Simulation summary

| Formula | Space group | System | Functional | Density of states at the Fermi level [states/(eV atom)] |
|---|---|---|---|---|
| cubic iridium | Fm-3m, no. 225 | freestanding 3.11 nm thick membrane with (111) surface orientation, made, 14 atomic layers | DFT (r2SCAN) | 1.00 |